a bilayer of GaSe-type Ga2SSe (S-Ga-Ga-Se from the bottom) on H-MoTe2 with its upper layer shifted 5/12 of the cell's long diagonal from AbA AbbA stacking, sites lettered from the bottom, anions in capitals, strained to a common lattice, AbA BccB is at 1/3
functional: r2SCAN+rVV10
remark: not checked against measurements
energy relative to AbA BccB stacking: 10.10 meV per unit cell
interlayer spacing between the facing atomic planes: 3.440 Å
electrostatic potential step (vacuum above minus below): 231.9 mV